* PbZn5S4Te2 (R3): GGA-PBEsol calculated band gap 1.99 eV
* C20F14N4 (P-1, No. 2), at 3 GPa: HSE06+D3(BJ) calculated band gap 2.39 eV